r2SCAN molecular dynamics predicts that the recoil ejection of HCl from the surface of HCl-modified hydroxylated m-HfO₂(1̄11) (2.3 terminal + 2.3 bridging OH/nm², plus 6.1 HCl/nm²) (single-trajectory MD, 0.3374 eV outward-normal recoil of the intact HCl, which has no covalent bonds to the surface and Cl outermost, 1.31 nm² cell, 0 K) has an atomic-sphere magnetic moment of the HCl group at t = 40.3 fs of 0.00 Bohr magnetons, an atomic-sphere magnetic moment of the HCl group at t = 85.3 fs of 0.00 Bohr magnetons and an atomic-sphere magnetic moment of the HCl group at t = 142.3 fs of 0.00 Bohr magnetons.